Calculated properties

## TaSn (No. 141)
r2SCAN results
total magnetic moment per atom: 0.00 μB per atom

## Fe3Cu5 (No. 12)
r2SCAN results
remark: the magnetic order is undecided
total magnetic moment per atom: 1.00 μB per atom

## ScVO(PO4) (No. 15)
r2SCAN+U results
total magnetic moment per atom: 0.00 μB per atom

## TiFeZn (P3m1)
r2SCAN results
total magnetic moment per atom: 0.38 μB per atom

## HfW2O6 (No. 14)
r2SCAN+rVV10 results
total magnetic moment per atom: 0.00 μB per atom

## Mg3B6C8 (No. 14)
r2SCAN results
total magnetic moment per atom: 0.00 μB per atom

## Nb4Ni2C (Fd-3m)
r2SCAN results
total magnetic moment per atom: 0.00 μB per atom

## Cr3O8 (No. 147)
r2SCAN+U results
remark: the magnetic order is undecided
total magnetic moment per atom: 0.18 μB per atom